[r2SCAN ΔSCF on r2SCAN+rVV10 geometries] Ru(0001), with a full layer of H in fcc hollows, C atom (in a molecule with no bond to the surface; bonded to H, 2 C and Ru; one of 8 alike) of intact adsorbed Ru(EtCp)2, coverage 0.99 per nm² (remark: not checked against measurements; the hole is probably overscreened in this small cell): core-level C 1s binding-energy shift (relative to C bonded to H, 2 C and Ru in gaseous Ru(EtCp)2, a mean over 8 such atoms, after adding the adsorbate-free surface's work function) = -0.54 eV, final-state (screening) part of the C 1s shift (relative to C bonded to H, 2 C and Ru in gaseous Ru(EtCp)2, a mean over 8 such atoms, after adding the adsorbate-free surface's work function) = -0.96 eV
[LAK on r2SCAN geometries] InGaZnO4 in the amorphous phase, Ga atom (bonded to 4 O; 3.65 Å from the defect) at an O vacancy with one H 2.3 Å away (charge -1; as H on metal; the missing O was bonded to 3 In and 1 Ga; the metals nearest to the vacant site are In at 1.9 Å, In at 1.9 Å, Ga at 2.1 Å, In at 2.6 Å and Ga at 3.6 Å) (remark: such values missed their lab check; a learned potential made the glass; it may ionize in a larger cell; metals trap two of the electrons, and in HSE06 such forms are almost never as stable as charge +1): quadrupole coupling C_Q of ⁷¹Ga = 11.5 MHz
[r2SCAN on HSE06 geometries] wurtzite AlN (space group P6_3mc), Ge(Al)–Y(Al) center, charge 0, spin 1/2, about C1 symmetry, nucleus: N with 2 Al at 1.83 to 1.84 Å, 1 Ge at 1.91 Å and 1 Y at 2.19 Å, 1.91 Å from the atom with the most spin (remark: this charge is never the stable one; in a test radical the isotropic part was over 25% off the all-electron value): isotropic ¹⁴N hyperfine coupling a = 48.3 MHz, axial ¹⁴N hyperfine coupling b (A∥ = a + 2b) = 6.16 MHz
[DFT (r2SCAN)] amorphous multicomponent oxide with In, Ga and Zn cations in a mole ratio of 1:3:2, Ga atom (bonded to 5 O; to 4 O without the defect; 2.67 Å from the defect) at interstitial H (charge -1; as a hydroxyl; nearest metals Ga at 2.4 Å, Ga at 2.7 Å, Ga at 2.7 Å, Zn at 2.7 Å and Zn at 2.7 Å) (remark: not checked against measurements; a learned potential made the glass; metals trap two of the electrons, and in HSE06 such forms are almost never as stable as charge +1; includes a lasting rearrangement of the glass; without the cell's charged background, about 0.2 eV higher per unit of positive charge; with the core hole its sign may differ): initial-state Ga 1s binding-energy shift (relative to its element's mean in the defect-free film) = -0.10 eV, initial-state Ga 1s binding-energy shift (relative to the same atom without the defect) = -0.37 eV